Calculated properties

a-InGaZnO₄ at a low density of 5.53 g/cm³, Ga atom (bonded to 4 O at 1.81 to 1.91 Å), defect-free, quenched sample 5; LAK on r2SCAN geometries (remark: such values missed their lab check; a learned potential made the glass); ⁷¹Ga QCC (C_Q): 16.7 MHz